YCu8Al4 (I4/mmm); r2SCAN; average partial charge on yttrium by Bader partitioning: 1.71 e; average partial charge on copper by Bader partitioning: -0.82 e; average partial charge on aluminum by Bader partitioning: 1.21 e